Simulation summary

| compound | system | functional | remark | O 1s BE shift (initial state only) vs. mean O BE of the defect-free film [eV] | defect-induced initial-state shift in the O 1s binding energy of the same atom [eV] |
|---|---|---|---|---|---|
| amorphous InGaZnO<sub>4</sub> | O atom (bonded to 2 Ga and 1 Zn; 3.94 Å from the defect) at an O vacancy (charge 0; the missing O was bonded to 3 In and 1 Zn; nearest metals In at 1.5 Å, In at 2.0 Å, In at 2.4 Å, Zn at 2.5 Å and Zn at 3.1 Å) | r2SCAN | not checked against measurements; a learned potential made the glass; with the core hole its sign may differ | -0.60 | -0.01 |